Calculated properties

Calculations on the (001) surface of SiSn (I213) (10.7 Å film, hydrogen-capped) with MGGAC yield an electron affinity of 4.38 eV. With DFT-r2SCAN, we obtain for hexagonal Ta-Zn compound TaZn3 (P63/mmc) a lattice parameter a of 5.509 angstrom and a unit cell dimension c of 8.929 angstrom. With N12, we obtain for a neutral vacancy on the iron sublattice (VFe) in alpha-FeSO4 (36-atom cell) a total magnetic moment per cell of 22 μ_B and a max. atomic spin moment m_s of 3.792 μ_B. Calculations on orthorhombic Cu3AsS2Se2 (Fmm2) with SOGGA yield a computed band-gap energy of 0.00 eV. Calculations on monoclinic Ag-In compound Ag7In3(100) surface (C2/m) (21.9 Å film) with DFT-PBEsol yield a computed band-gap energy of 0.00 eV. With rev-vdW-DF2, we obtain for tetragonal Hf-Pt-Pd compound HfPtPd2(100) surface (I4/mmm) (9.9 Å film) an electron work function of 4.57 eV. With optB88-vdW, we obtain for a neutral vacancy on the selenium sublattice (VSe) (site 1 of 4) in monoclinic Pt4S3Se4Te (Cm) (24-atom cell, from the pure elements) (remark: doubtful: it includes the strain energy of another functional's geometry) a formation energy of 1.32 eV. With DFT-PBEsol, we obtain for a slab model of the (101) surface of scandium zirconium selenide (ScZrSe) (about 10 Å thick (on the ordered crystal's own axes), with Ga for the outermost Sc) an average nearest-neighbour interatomic distance of 2.627 angstrom, a thickness excluding van der Waals radii of 10.77 angstrom and a distance from a substituted site to the nearest host atom in the film of 2.698 angstrom. Calculations on monoclinic Cs2Zn2STe2(110) surface (C2/m) (8.2 Å film) with PBEsol+D3(BJ) yield an electron affinity of 1.73 eV. Calculations on a (001) slab of monoclinic strontium gold germanide (Sr3Au2Ge2) (C2/m) (21.7 Å film) with DFT-PBEsol yield a specific surface energy of 0.84 J m-2. With DFT-PBEsol, we obtain for iodine incorporated on the sulfur sublattice (IS) (next to 2 Mo and 1 Ta) in a sheet of TaMoS2Se2 (1 in 12) a density of electronic states g(E) within roughly 0.4 eV on either side of the Fermi level of 0.459 states/eV per atom. With PET-OMat-S (machine-learned potential), we obtain for orthorhombic Ni-Ag-In compound NiAgIn2 (Imm2) a ΔH_f of -0.04 eV per atom. Calculations on PbFCl-type NdSF(001) surface (6.8 Å film) with DFT-HSE06 (remark: doubtful: it includes the strain energy of another functional's geometry) yield a specific surface energy of 0.50 J m-2. With DFT-r2SCAN, we obtain for tantalum incorporated on the zirconium sublattice (TaZr) in monoclinic Zr-Ti-Mn compound ZrTi4Mn (C2/m) (16.7% Ta) a density of electronic states g(E) within roughly 0.4 eV on either side of the Fermi level of 0.895 states/eV per atom. With DFT-r2SCAN, we obtain for V substituting for Zr in ZrRh3Zn2 (P-3m1) (1 in 6) a substitution energy of 1.21 eV. Calculations on a (100) slab of tetragonal cobalt titanium germanide (CoTi2Ge2) (P4/mbm) (9.1 Å film) with SOGGA yield an electron work function of 3.92 eV.